First-principles data

r2SCAN gives SrAlF5 (space group I4/m) a heat of formation of -4.0 eV per atom. r²SCAN+rVV10 predicts that K₃Cu₄S₄ (space group P2/m) has a heat of formation of -0.8 eV per atom. r2SCAN gives LaBeN₂ (space group I4̄2d) a heat of formation of -0.7 eV per atom. r2SCAN predicts that Ca₃NS (space group P3m1) has a heat of formation of -1.4 eV per atom. r²SCAN+rVV10 predicts that ordered GeTe₀.₅Se₀.₅ (space group R3̄m) has a heat of formation of -0.1 eV per atom. r²SCAN+rVV10 predicts that CsAuSe3 (space group C2/c) has a heat of formation of -0.6 eV per atom. r²SCAN+rVV10 predicts that Zr₂SbN (space group P6₃/mmc) has a heat of formation of -1.3 eV per atom. r2SCAN predicts that PrThB₄C₄ (space group P4/m) has a heat of formation of -0.5 eV per atom. r²SCAN+rVV10 predicts that CuHfTaS₅ (space group Cmc2₁) has a heat of formation of -1.2 eV per atom. r2SCAN predicts that DyWB₄ (space group Pbam) has a heat of formation of -0.7 eV per atom. r2SCAN predicts that Y₂Ga₃ (space group Cmcm) has a heat of formation of -0.8 eV per atom. As measured, ZnS (F-43m) has a formation enthalpy of -205 kJ/mol (zincblende, 298 K). r2SCAN predicts that zinc-blende ZnS (space group F-43m) has a heat of formation of -1.0 eV per atom.